DFT results

tetragonal Hf3VO8 in P-4m2, under 6 GPa by PW91 -> magnetic moment per atom 0.08 μB/atom
tetragonal ordered SnS0.2Te0.8 in I4/mmm by PET-OMat-S (machine-learned potential) (remark: without LO-TO splitting) -> maximum zone-center phonon frequency (no LO-TO splitting) 169 cm^-1